First-principles data

r2SCAN predicts that Ti_Zn in ordered inverse spinel zinc orthostannate (P4_122, #91) (at the 4a Wyckoff position with 6 O nearest neighbours, average distance 2.13 Å) has a Bader charge of the Ti atom (defect charge +2) of 2.34 e.
r2SCAN predicts that Ti_In in ordered In0.25Al0.75As (P-43m, #215) (alloy with an ordered atomic arrangement) has a Bader charge of the Ti atom (defect charge +1) of 1.58 e, a Bader charge of the Ti atom (defect charge 0) of 1.47 e and a Bader charge of the Ti atom (defect charge -1) of 1.26 e.